compound  system  theory  mass-weighted atomic displacement between the relaxed +1 and 0 charge states [amu^½ Å]  largest atom displacement on changing charge state, +1/0 [Å]
h-BN  vacancy on the nitrogen sublattice (V$_{\mathrm{N}}$), overall spin moment 0 μB when the defect charge is +1, 1 μB when it is 0  DD-r2SCAN  1.93  0.32